Calculations on Ge9SnSi2 (space group Cm) with PBEsol+SOC (remark: doubtful: it includes the strain energy of another functional's geometry) yield a mixing energy relative to Ge3Si and Ge3Sn in the Cm structure of 9.177 meV per atom.